First-principles data

| Crystal | Case | Functional | Remark | Oxygen-17 quadrupolar coupling C_Q [MHz] | Asymmetry parameter η of the electric field gradient tensor |
|---|---|---|---|---|---|
| amorphous InGaZnO4 of low density (5.53 g/cm³) | O atom (bonded to 1 In and 2 Ga at 1.88 to 2.04 Å), defect-free, quenched sample 6 | r2SCAN meta-GGA | such values missed their lab check; a learned potential made the glass | 6.25 | 0.23 |